crystal	space group	system	method	result
tetragonal ordered TiTa0.5Nb0.5C2	No. 99	-	optB88-vdW	density of states within about 0.4 eV of the Fermi level 0.289 states/eV per atom
monoclinic Ag3MnF7	No. 8	-	DFT (PBEsol)	lattice constant a 8.573 Å; lattice constant b 7.096 Å; lattice constant c 5.922 Å; density 5.608 g/cm³; mean distance to the nearest neighbour 1.948 Å; β of the conventional cell 122.8 °
triclinic SnMoS2Se2	No. 1	antimony replacing sulfur (Sb_S) (site 1 of 4), 1 of 12 replaced	r2SCAN+rVV10	substitution energy 0.5 eV
Ta3Nb2V2N7	P3m1	-	DFT (PBEsol)	elastic constant C33 847.7 GPa; elastic constant C44 240.9 GPa; Poisson's ratio (Hill average) 0.215